The (011̄1) surface plane of trigonal PbGaBaH (space group #156) was studied in r2SCAN+rVV10, where its E_surf equals 0.80 J/m².
The (101̄1) surface plane of rhombohedral Ga₂Sc₂ZnO₇ (space group #160) was studied in r2SCAN, where its E_surf equals 1.30 J/m².
Within r2SCAN, the (110) surface plane of cubic IrLaSi (space group #198) is found to have an E_surf of 1.38 J/m².
Within r2SCAN+rVV10, the (0001) surface of BaPt2 (space group P6/mmm) is found to have an E_surf of 1.21 J/m².
The (100) surface of Th2TlC2Te2 (space group P21/c) was studied in r2SCAN+rVV10, where its E_surf equals 0.33 J/m².
Within r2SCAN+rVV10, the (101̄4) surface plane of α-aluminium trifluoride is found to have an E_surf of 1.34 J/m².
Within PBE, the (0001) surface plane of hexagonal Pt₂K (space group #191) is found to have an E_surf of 0.44 J/m².
The (210) surface plane of cubic PtLa (space group #221) was studied in r2SCAN (remark: perhaps lowered by a distortion), where its E_surf equals 0.85 J/m².
Within PBE, the (010) surface plane of triclinic Li₂Cs₇Si₂O₈ (space group #2) is found to have an E_surf of 0.08 J/m².
Within r2SCAN, the (001) surface plane of tetragonal W₃Ta₅ZrAc (space group #129) is found to have an E_surf of 0.50 J/m².
The (101) surface plane of monoclinic AlAuBa₂ (space group #11) was studied in r2SCAN, where its E_surf equals 0.49 J/m².
Within r2SCAN, the (221) surface plane of B2 sodium fluoride is found to have an E_surf of 0.54 J/m².
The (0001) surface plane of hexagonal Ir₃Ho₅ (space group #193) was studied in r2SCAN, where its E_surf equals 1.06 J/m².
The (001) surface plane of tetragonal IrFeCaSi₂ (space group #119) (no spin) was studied in r2SCAN, where its E_surf equals 1.27 J/m².
Within r2SCAN+rVV10, the (100) surface plane of rocksalt cerium monophosphide is found to have an E_surf of 1.06 J/m².
The (110) surface plane of cubic InPt₄La (space group #216) was studied in r2SCAN+rVV10, where its E_surf equals 1.54 J/m².
The (001) surface plane of tetragonal Rh₅CeCsAs₂ (space group #123) (another cut) was studied in PBE, where its E_surf equals 0.47 J/m².
Within PBE, the (110) surface plane of cubic BeIr (space group #221) is found to have an E_surf of 2.55 J/m².
The (0001) surface plane of hexagonal Au₂Th (space group #191) was studied in r2SCAN, where its E_surf equals 1.17 J/m².
The (110) surface plane of alpha-tungsten monoboride (space group #141) was studied in r2SCAN, where its E_surf equals 2.49 J/m².
The (10-10) surface of Ba2IrGa (space group P-3m1) was studied in r2SCAN, where its E_surf equals 0.44 J/m².
Within r2SCAN, the (0001) surface of BP (space group P3m1) (remark: may be polar) is found to have an E_surf of 2.80 J/m².
Within r2SCAN+rVV10, the (221) surface of LaPt3B (space group Pm-3m) (remark: perhaps lowered by a distortion) is found to have an E_surf of 1.08 J/m².
Within PBE, the (001) surface plane of B19 PtV (space group #51) is found to have an E_surf of 1.98 J/m².